Simulation summary

Calculations on DyPtBi (F-43m) (+1% biaxial strain in the (001) plane) with PET-OMat-S (machine-learned potential) yield a volume of 25.8 Å³ per atom.
With GGA-PBEsol, we obtain for KYHf2O6 (Amm2) (remark: doubtful) a mean electron mass of 1.09 electron masses.
With HSE06@PBE, we obtain for H2PbMoO6 (R-3) (keeping the H2SnMoO6 lattice) a calculated smallest direct gap of 2.617 eV.
Calculations on a two-dimensional crystal of ZnAl2Se4 (keeping the ZnAl2S4 lattice) with GGA-PBEsol yield a calculated band gap of 0.58 eV.
With r²SCAN, we obtain for W3MoIr2Cu2 (Pm) (+3% equibiaxial strain in (010)) a density of states within about 0.2 eV of the Fermi level of 0.746 states/eV per atom, an energy relative to the unstrained cell of 39.22 meV/atom and a mean in-plane stress, positive in tension of 13.33 GPa.
With MACE-MPA-0+D3(BJ) (machine-learned potential), we obtain for Lu2GaBiO6 (P-6m2) a volume of 13.9 Å³ per atom.
With revPBE+D3, we obtain for InBPAs (R3m) an energy of formation of 0.24 eV per atom.
Calculations on ZrPtS4 (P2/m) (+1.6% equibiaxial strain in (100)) with r2SCAN+D3(BJ)-ATM yield a volume of 21.3 Å³ per atom.